Computed values

We ran MACE-MPA-0 (machine-learned potential) on Nb8Co4SnSb3 (Cm) (-3.6% biaxial strain in the (100) plane) and found that its total energy per atom referenced to zero strain is 31.39 meV/atom and its avg. in-plane stress (+ = tension) is -7.606 GPa. When In6GaN7 (R3) (-1.2% uniaxial strain along [1-100]) is calculated with PET-OMat-S (machine-learned potential), the total energy per atom referenced to zero strain is 1.172 meV/atom and the applied uniaxial stress (σ > 0 for tension) is -2.008 GPa.